YAu3 (Pmmn) / G0W0@r²SCAN / G0W0 electron lifetime at 2 eV 10.6 fs / G₀W₀ IMFP for 2 eV electrons 5.6 nm / G₀W₀ IMFP for 5 eV electrons 1.1 nm / G0W0 hole lifetime at 2 eV 9.4 fs / inelastic scattering length of holes at 2 eV in the G0W0 approximation 5.0 nm
ZrSi2O6 (C2/c) / an optimally tuned hybrid (PBE-based) / optimally tuned short-range exact-exchange fraction 32.9 % / spatial spread of the Wannier orbital on which the hybrid functional is tuned 0.96 Å²
CuNb2CS2 (P3m1) / isotropic Eliashberg theory in r²SCAN / Tc (iso. Eliashberg, r2SCAN, incl. any SOC correction) 3.2 K
RbSbF6 (R-3) / r²SCAN+rVV10 / net magnetization 0.00 Bohr magnetons per atom